compound  space group  case  method  result
TaNi2Al2Ge  I4/mmm  -  PBEsol  D(E) averaged from about 0.4 eV below to about 0.4 eV above EF 0.333 states/eV per atom; Hill-averaged shear modulus GH 67.15 GPa; E_Hill 178.4 GPa; highest phonon frequency at q = 0 for the cell used in the calculation 357.3 cm-1; Voigt-Reuss-Hill Poisson ratio ν_VRH 0.329; polycrystalline P-wave velocity 5.440 km s⁻¹
rock-salt titanium(IV) carbide  -  Cd(Ti) center, substitution level 1/16  PBEsol  D(E) averaged from about 0.4 eV below to about 0.4 eV above EF 0.228 states/eV per atom